## an O vacancy near the interface of SiO2 on relaxed Si0.25Ge0.75(001), 4.4 Å into the amorphous SiO2 from interface 2, at a site bonded to 2 Si
HSE results
remark: one site in one model; shallow levels aren't counted
stable charge state q for E$_{F}$ anywhere in the Si$_{0.25}$Ge$_{0.75}$ band gap: 0.00 e